(100)-oriented RbAuS2 surface (space group P4/mbm), 15.3 Å thick film; r²SCAN+SOC; calculated bandgap: 1.11 eV